DFT results

According to scalar-relativistic Hartree-Fock, a free pair of neutral silicon and zinc atoms (most stable electronic state found within the spin-unrestricted approach) (remark: unlike r2SCAN's) has a 2M_S at R = 0.2 Å of 2 and a 2M_S at R = 0.7 Å of 2. At the r2SCAN level, a missing O atom in low quartz (SiO<sub>2</sub>) (energetically preferred configuration in each charge state) (remark: not checked against measurements) shows a trap level E<sub>t</sub> − E<sub>v</sub> (0/+2) of 1.63 eV, a pressure coefficient of ε(+2/0) − E<sub>V</sub> of -16 meV/GPa and a pressure coefficient of the (+2/0) transition level relative to the conduction band, as depth below the CBM of 109 meV/GPa. According to RPBE, interstitial N at the coincidence interface of IrAl(110) with Ta-terminated WC-type TaN(0001) (one solute atom per 1.14 nm², matched at 9:16 surface cells, rotated by 5.9°, TaN strained by -0.4% and -4.2%) (remark: not checked against measurements; an idealized interface, with no sites tried inside the TaN) has a segregation energy for the energetically preferred site, interstitial solute in bulk IrAl as reference (negative = stable segregation) of -3.45 eV. At the r2SCAN+rVV10 level, a slab model of the orthorhombic Pbcn Hf<sub>0.5</sub>Zr<sub>0.5</sub>O<sub>2</sub> (101) surface (free-standing, 5 cation layers) (orientation given in the axes of a 4.9 × 5.7 × 5.2 Å cell, Hf planes alternating with Zr planes, both faces clean) (remark: not checked against measurements; it may have no barrier to the lower form; only metastable) shows an in-plane polar displacement of cations relative to anions at the film centre (magnitude) of 0.140 Å and a mid-film cation–anion polar displacement (out-of-plane magnitude) of 0.004 Å. According to optB88-vdW//rev-vdW-DF2, the reaction Al(Me-amd)(CH3)2* → Al(Me-amd)(CH3)* + CH3* on Ru(10-11) (Me-amd: N,N'-dimethylacetamidinate) (remark: this method puts whole depositions too far uphill) has a reaction energy at infinite separation of the adsorbed species of -0.78 eV. At the HSE06 level, an unsaturated bond on a Ga atom bonded to three N atoms, close to the interface of Si<sub>3</sub>N<sub>4</sub> on the polar faces of Al<sub>0.25</sub>Ga<sub>0.75</sub>N (site in Al<sub>0.25</sub>Ga<sub>0.75</sub>N, distance to interface 1 = 0.6 Å, Al<sub>0.25</sub>Ga<sub>0.75</sub>N(0001) metal face next to Si<sub>3</sub>N<sub>4</sub>) (remark: one site in one model) shows a total spin magnetisation in charge state +1 of 0.00 Bohr magnetons, a distance from the Ga atom to its nearest bonded neighbor, N, in the +1 charge state of 1.877 Å and an IAO charge of the Ga atom, charge state +1 of 0.92 e. At the r2SCAN+SOC + Boltzmann transport with a constant relaxation time level, W<sub>2</sub>OsB<sub>2</sub> (Pnnm, no. 58) (at the r2SCAN equilibrium geometry, lattice constants ordered c < a < b) (remark: the same calculation in r2SCAN missed its lab check on Hall coefficients for a constant mean free path; the mean Hall coefficient's sign depends on the scattering that is assumed) shows an ordinary Hall coefficient R<sub>0</sub> at 295 K in a weak field parallel to a (negative for electron-like carriers) of -1.73 ×10⁻¹⁰ m³/C, a normal Hall coefficient at 295 K (low field along b, negative for n-type conduction) of -1.87 ×10⁻¹⁰ m³/C, a low-field ordinary Hall coefficient R<sub>H</sub> at 295 K for B ∥ c of 1.36 ×10⁻¹⁰ m³/C and a directionally averaged low-field Hall coefficient R<sub>0</sub> at T = 295 K of -0.747 ×10⁻¹⁰ m³/C. At the r2SCAN+rVV10 + transition-state theory with a kT/h prefactor level, a regular Ga-O bond near the interface of amorphous Al2O3 on amorphous InGaZn4O7 (0.3 Å into the amorphous InGaZn4O7 from interface 1, total charge 0, reaction: Ga-O + H2 → Ga-H + H-O) (remark: one path at one site in one model; an end point may not be fully relaxed; the products have a lower arrangement; not checked against measurements) shows a log10 of the ZPE-corrected reverse rate constant in s⁻¹ at 125 °C of 10.8 and a log10 of the ZPE-corrected reverse rate constant in s⁻¹ at 400 °C of 11.9. At the HSE06 level, interstitial Co in m-HfO<sub>2</sub> (charge +3, spin 1, about Ci symmetry, nucleus: O with 1 Co at 1.82 Å and 3 Hf at 2.18 to 2.24 Å, 1.82 Å from the atom with the most spin, mean of 2 alike) shows a PAW-sphere p spin population of the atom of 0.009 electrons. At the r2SCAN+rVV10 on rescaled rev-vdW-DF2 geometries level, stepped Mo(321) with one Mo atom at a depth of 4.0 Å replaced by Al (remark: the same calculation in rev-vdW-DF2 missed its lab check on pure metals) shows a substitution energy E<sub>sub</sub> (Al on the Mo site, elemental solid reference states) of -0.56 eV. At the PBE0-D3(BJ)/SMD//B3LYP-D4 level, the aqueous oxidation of the Si-H bond of Si(OH)2F-H by peracetic acid (3 further explicit waters, etchant at 1 mol/L, multistep oxidation) (remark: this method missed its lab check) shows an overall free-energy barrier ΔG‡ (25 °C, largest climb from the reactants or any earlier minimum) of 71.1 kJ/mol and a common logarithm of the transition-state theory (TST) rate per bond per second in 1 molar etchant at 25 °C of 0.3. According to LDA, wurtzite AlN with Zn on 8.33% of the cation sites and Hf on 8.33% of the cation sites ((0001) film at -2% biaxial strain, one quasi-random Al40Zn4Hf4N48 cell, single domain) (remark: not checked against measurements) has a 33 component of the piezoelectric stress tensor e of 1.55 C/m2, a 31 component of the piezoelectric stress tensor e of -0.83 C/m2, a 15 component of the piezoelectric stress tensor e of -0.50 C/m2 and a clamped-film piezoelectric coefficient e<sub>31</sub>,f of -1.37 C/m2.